## O_i near the amorphous SiO2/amorphous InGaZnO4 interface, model 2, 4.0 Å from interface 2 in the amorphous InGaZnO4 layer, with 2 In and 1 Zn nearest neighbors at charge +1 versus 2 In and 1 Zn at charge -2
HISS results
remark: one site in one model; the defect moves or rebonds away from this site; not converged with the cell's size; the same calculation in HSE06 missed its lab check
defect level (0/-2) above EV of a-InGaZnO4: 2.37 eV

## Zn on Hf's site near the interface of amorphous HfO2 on amorphous InGaZnO4, 2.6 Å into the amorphous HfO2 from interface 2, at a site bonded to 6 O
HSE06 results
remark: one site in one model; the glass itself may hold the carrier; includes a wider rearrangement of the stack; involves a charge at which the stack's own anions bond to each other; not converged with the cell's size; this method missed its lab check
defect level (+2/+1) above EV of a-InGaZnO4: 0.52 eV
(+2/+1) charge transition level below the CBM of amorphous InGaZnO4: 2.10 eV
defect level (+2/+1) above EV of a-HfO2: 0.06 eV
(+2/+1) charge transition level below the CBM of amorphous HfO2: 5.49 eV

## N on O's site with added F near the interface of amorphous Al2O3 on amorphous InGaZnO4, 6.5 Å into the amorphous InGaZnO4 from interface 1
HSE06 results
remark: one site in one model; includes a wider rearrangement of the stack; an unsure charge correction; its depth differs with its charge; this method missed its lab check
defect level (+6/+4) above EV of a-InGaZnO4: 1.59 eV